Crystal; Symmetry; Functional; Result
InPdLa2O6; P21/c; r2SCAN; "mean Bader charge (La) 2.16 e; mean Bader charge (Pd) 1.23 e; mean Bader charge (In) 1.91 e; mean Bader charge (O) -1.24 e"
V3Ta2Si; R-3m; r2SCAN; "reflectance (450 nm) 56 %; reflectance (550 nm) 61 %; reflectance (633 nm) 56 %; reflectance (650 nm) 55 %"
AlFe14Ge; Cmmm; r2SCAN; density 7.66 g/cm³
(H3O)CF3SO3; P21/c; r²SCAN+rVV10; distance to the next valence band 0.00 eV
L12 Pt3Co; -; r2SCAN; field gradient Vzz (Co) 0.00 ×10²¹ V/m²
Ga5CuMg; P4/mmm; r2SCAN; "absorption of a small sphere in water (400 to 700 nm) 5.9 μm²/μm³; absorption of a small sphere in water (700 to 1350 nm) 1.7 μm²/μm³"
C10H18Al2N2O12; C2; r²SCAN+rVV10; "field gradient Vzz (N) -8.63 ×10²¹ V/m²; field gradient's asymmetry (N) 0.06; quadrupole coupling size (N) 4.27 MHz; highest NQR line (N) 3.26 MHz; field gradient Vzz (Al) 1.30 ×10²¹ V/m²; field gradient's asymmetry (Al) 0.55"
CuIr3Ca2Si4; P-4m2; r2SCAN; "states at the Fermi level per eV per atom of its element (Ca 3d) 0.45; states at the Fermi level per eV per atom of its element (Ir 5d) 0.54; states at the Fermi level per eV per atom of its element (Cu 3d) 0.14; states at the Fermi level per eV per atom of its element (Si 3p) 0.45"
ZnZr2Y; Immm; r2SCAN; "field gradient Vzz (Zn) 1.97 ×10²¹ V/m²; field gradient's asymmetry (Zn) 0.53; quadrupole coupling size (Zn) 5.80 MHz; highest NQR line (Zn) 1.66 MHz"
C14H8AgN5; C2/c; HSE06; "theoretical least direct gap 2.81 eV; theoretical band gap with spin-orbit coupling 2.71 eV"
InZnNb4C2; P-6m2; r2SCAN; "interband ε2 (0.5 eV) 35; interband ε2 (0.75 eV) 33; interband ε2 (1 eV) 37; interband ε2 (1.25 eV) 33; interband ε2 (1.5 eV) 29; interband ε2 (2 eV) 17"
ReF7; P-1; r²SCAN+rVV10; "mean Bader charge (Re) 3.54 e; mean Bader charge (F) -0.51 e"